Calculations on tetragonal BaMg2AuZn (space group I4mm) with r2SCAN yield a cell parameter a of 4.557 angstrom, a lattice parameter c of 12.29 angstrom, a density of 5.835 g/cm³, an average nearest-neighbor distance of 2.925 angstrom and a shortest interatomic distance of 2.760 angstrom.
Calculations on orthorhombic BaY2O4 (space group Cmcm) with r2SCAN yield a cell parameter a of 3.429 angstrom, a unit-cell parameter b of 11.31 angstrom and a lattice parameter c of 11.41 angstrom.
Calculations on Ti3IrCo2 (space group P4/mmm) with PBEsol yield a cell parameter a of 2.938 angstrom and a lattice parameter c of 9.286 angstrom.
Calculations on Cl_{F} (site 6 of 6) in triclinic ZnAs2F12 (space group P-1) (substituted fraction x = 1/36) with rVV10 yield a cell parameter a of 4.935 angstrom, a unit-cell parameter b of 5.293 angstrom, a lattice parameter c of 8.758 angstrom, a mean separation between the doped site and its nearest neighbour (NN) of 2.136 angstrom and a relative variation of the volume per atom of 4.399 %.